Computed values

reaction Ir(hfac)(CO)2* + O* → Ir(hfac)(CO)* + CO2* on Ir(111) precovered with 5.0 O per nm², 1.61 nm² cell, hfac: hexafluoroacetylacetonate by harmonic transition-state theory on rev-vdW-DF2 (remark: this method missed its lab check on clean surfaces' barriers; the barrier may be far too high, as the path may not begin at the reactant's lowest pose; the barrier may be too low, as DFT didn't follow the whole path; DFT didn't follow the whole path; may be too fast, as any rise to the separated fragments isn't counted) → log10(kf/s⁻¹) at 200 °C, per site at unit coverages -9.6, log10(kf/s⁻¹) at 300 °C, per site at unit coverages -5.6, log10(kf/s⁻¹) at 400 °C, per site at unit coverages -2.8